Simulation summary

1. monoclinic Fe2NiAl3 [P2/m, #10], neutral iron vacancy: DFT-r2SCAN change of the net moment by a vacancy 0.82 μB
2. Rb4Mg2S5 [P1]: DFT-HSE06 calculated least direct gap 3.64 eV